compound, space group, case, method, remark, result
CuYTe2, #122, -, HSE06, doubtful, hole effective mass (harmonic mean over directions) 2.367 m₀
ordered ScSi0.5Ge0.5Se3, #146, -3% (0001) biaxial strain, HSE06+D3(BJ), -, computed lowest direct bandgap 1.915 eV; E(ε) − E(0) 17.76 meV atom⁻¹; average of the two in-plane principal stresses (tension taken as positive) -4.269 GPa
ZrNiCuSi2, #119, -, r²SCAN, -, c-axis resistivity–mean free path product 17.84 10⁻¹⁶ Ω m²
Au2AlBSe4, I-4, -, PBEsol, doubtful: the gap is so narrow that the bands may be inverted, hole effective mass (harmonic mean over directions) 0.121 m₀
Ca2AsP7, P1, -, GW (G₀W₀@PBE), -, computed lowest direct bandgap 1.391 eV
BiAsSe3, R3m, at 2 GPa, BLYP+D3(BJ), without LO-TO splitting, highest Γ-point phonon frequency 222 1/cm
PtPO2F6, #65, -, HSE06+D3(BJ), doubtful, computed band gap 1.31 eV
NbSn2S2Se4, #156, -, HSE06, -, computed band gap 0.00 eV